| Formula | Case | Method | Remark | Result |
|---|---|---|---|---|
| amorphous InGaZnO4 of low density (5.53 g/cm³) | In atom (with a share of the trapped electrons; neighbours O at 2.16, 2.23, 2.28 and 2.42 Å; nearest metal In at 2.86 Å; 3.99 Å from the defect) at interstitial H (charge -1; as a hydroxyl; nearest metals Zn at 2.5 Å, Zn at 2.5 Å, In at 2.6 Å, Ga at 2.7 Å and Ga at 2.9 Å) | r²SCAN | such values missed their lab check, which had only other elements; a learned potential made the glass; metals trap two of the electrons, and in HSE06 such forms are almost never as stable as charge +1; the sign means little, as η is near 1 | ¹¹⁵In NMR quadrupolar coupling parameter C_Q 230 MHz; quadrupolar asymmetry 0.92 |
| pristine Ru(0001) | reaction SiH2(NEt2)2 → SiH(NEt2)2* + H* (SiH2(NEt2)2 = bis(diethylamino)silane) at a full inhibitor layer of (dimethylamino)trimethylsilane (bound by SiMe3(NMe2) → SiC5H14N* + ½ H2; 1.9 per nm²), 1.57 nm² cell | r2SCAN+rVV10 | the inhibitors move aside, over an unknown barrier | Bader charge on the reacting Ru atom in the transition state -0.18 e; Bader charge on the reacting Si atom in the transition state 2.06 e; Bader charge on the reacting H atom in the transition state -0.21 e |
| the aqueous cleavage of the Si-N bond of Si(NHSiH3)3-NH2 (a cluster model of silicon nitride) by H2SO4 | 3 further explicit waters, etchant at 1 mol/L, its parts already together, associative path | B3LYP-D4/C-PCM | this method missed its lab check; ωB97M-V's Si-N barriers are far below those from measured etch rates | Gibbs free energy increase at 25 °C between the two points that define the ωB97M-V barrier 36.7 kJ/mol |
| bare MgO(100) | surface O atom (bonded to 5 Mg, and to Si of the adsorbate; 0.2 Å above the adsorbate-free surface's top heavy atom) beside intact adsorbed SiF4, coverage 0.71 per nm² | r2SCAN+rVV10 | - | min. O-Mg bond distance 2.24 Å; largest bond length d(O–Mg) 2.31 Å; substrate–adsorbate bond distance d(O–Si) 1.64 Å |
| amorphous GaZnO_x (Ga/Zn = 1/2) | H on metal at an O vacancy holding one H (charge -1; with two electrons trapped on metals) | LAK on r2SCAN geometries | such values missed their lab check, which had only other elements; a learned potential made the glass; some sites may ionize in a larger cell; some sites include a lasting rearrangement of the glass; most sites are probably less stable than at charge +1 | site-averaged ²H NMR quadrupolar coupling magnitude C_Q (5 sites) 0.072 MHz; ²H quadrupole coupling e²qQ/h (C_Q), smallest magnitude among 5 sites 0.052 MHz; max abs(C_Q) for ²H over 5 sites 0.092 MHz; spread (1 s.d.) in the absolute value of the nuclear quadrupole coupling constant C_Q of ²H among 5 sites 0.019 MHz |
| AlN(10-10) clean surface | reaction In (adatom) + Al (top layer) → In (top layer) + Al (adatom) (an adatom's exchange into the top layer), 1.23 nm² cell | transition-state theory on ωB97M-V//r2SCAN+rVV10 | not checked against measurements | common logarithm of the reaction rate constant over the barrier (s⁻¹) at T = 1100 °C 1.6; common logarithm of the reaction rate constant over the barrier (s⁻¹) at T = 1350 °C 3.3; common logarithm of the reaction rate constant over the barrier (s⁻¹) at T = 1600 °C 4.6 |
| the gas-phase dissociative electron attachment e⁻ + WF5Cl → WF4Cl + F⁻ | - | CCSD(T)//ωB97X-D3(BJ) | not checked against measurements; some of this molecule's thresholds have a large triples correction | thermochemical onset at 0 K 1.28 eV |
| HfF4 (100) with one HfF4 unit added | reaction Hf* + 4 F* + NH3(g) → HfF4(NH3)(g) at the added Hf atom (originally bonded to 6 F), 1.52 nm² cell | RPBE//r2SCAN+rVV10 | not checked against measurements | overall reaction energy, normalised to the number of atoms removed -0.86 eV |